Simulation summary

Formula  Symmetry  Theory  Energy gain of the best antiparallel spin arrangement over parallel alignment in the random phase approximation [meV per magnetic atom]
Tc2OBr2Cl4  C2/m  derived from the RPA on the spins' coupling (on r2SCAN+U's orbitals)  351